DFT results

AcZn2VN4 [I-42m], [001] axis strained by +2%, remaining dimensions unchanged by DFT-PBEsol => wavenumber of the lowest-lying optical phonon at the Brillouin zone centre (negative if imaginary) 128.8 cm^-1, mean high-frequency relative permittivity 9.270, isotropically averaged refractive index n(λ → ∞) 3.045
PdAuAgGa [I-4m2] by DFT-PBEsol => wavenumber of the lowest-lying optical phonon at the Brillouin zone centre (negative if imaginary) 75.39 cm^-1